anation of [Mn(H$_{2}$O)$_{6}$]³⁺ by H$_{3}$SiO$_{4}$⁻ in aqueous medium to yield [Mn(H$_{3}$SiO$_{4}$)(H$_{2}$O)$_{5}$]²⁺ and H$_{2}$O, ligand, in any protonation state: silicate by r²SCAN-D4/SMD//B3LYP-D4 with 12 explicit outer waters (remark: the same calculation in ωB97M-V/SMD missed its lab check; the method's mean absolute error on like measurements is 2.9 log units) → log stability constant (log₁₀ K) at 25 °C 11.2